First-principles data

[r2SCAN] SrAcVTcO6 (space group P-1): mass density = 7.46 g/cm³, cohesive energy Ec = 6.20 eV atom⁻¹
[r2SCAN] YPt5 (space group F-43m, cubic): mass density = 16.95 g/cm³, cohesive energy Ec = 6.09 eV atom⁻¹, DOS at the Fermi level = 0.849 per eV per atom
[r2SCAN] lithium metatitanate (space group C2/c, monoclinic): r2SCAN high-frequency relative permittivity = 4.81
[r²SCAN+rVV10] Ta2NbS6 (space group P6_3/mcm, hexagonal): maximum local magnetic moment = 0.50 μB, Js = 0.00 T, absolute value of the spin polarization at EF = 0.0 %, lowest energy among non-FM spin configurations, referenced to FM = -7 meV per magnetic atom
[PBE] Ag2Sn2Se3 (space group Cm): cell volume per atom = 25.6 Å^3/atom
[HSE06] thallium(I) orthoborate (space group P6_3/m, hexagonal): calculated electronic band gap = 2.06 eV
[r²SCAN+rVV10] Cs3Sb2Te3 (space group R3): cell volume per atom = 48.6 Å^3/atom
[r²SCAN+U] La2MnAlO6 (space group P2_1/c, monoclinic) (remark: the magnetic order is undecided): magnetic moment per atom = 0.40 μ_B/atom